{"compound": "amorphous SiO2 of ordinary density, built by bond switching", "system": "one He atom, at one cell's lowest site, centred 3.1 Å from the nearest atom of the undisturbed glass, closest contact He to O 3.11 Å, at rest", "method": "r2SCAN+rVV10", "remark": "the glass is a bond-switching model", "highest harmonic frequency of the guest (host atoms fixed) [cm⁻¹]": 90, "ω_harm of the guest (2nd highest mode, fixed host) [cm⁻¹]": 80}
{"compound": "glassy Si₃N₄", "system": "one Kr atom, static, min.-energy site, 1 cell, d(center–nearest atom) = 2.53 Å in pristine glass, min. contact d(Kr···N) = 2.70 Å", "method": "r2SCAN+rVV10", "remark": "a learned potential made the glass", "highest harmonic frequency of the guest (host atoms fixed) [cm⁻¹]": 190, "ω_harm of the guest (2nd highest mode, fixed host) [cm⁻¹]": 170, "3rd highest harmonic frequency of the guest (host atoms fixed) [cm⁻¹]": 110}